According to AM05, 1T-CrTe2 has a local spin moment on Cr of 2.55 μ_B.